formula	case	method	remark	(+2/0) charge transition level above the a-Al2O3 VBM [eV]
O-vacancy defect near the interface of an amorphous Al2O3 film on amorphous SiO2	0.5 Å into the amorphous SiO2 from interface 1	TASK	one site in one model; a lower state of another sort isn't counted; the same calculation in HSE06 missed its lab check	1.30